First-principles data

formula	symmetry	case	theory	remark	charge-state transition level (-/2-) referenced to the VBM [eV]	charge-state transition level (-/2-) under the CBM [eV]
AgMg2InTe4	No. 121	v_Mg	r2SCAN+rVV10 with HSE06 band edges	further charges may be stable	0.96	1.10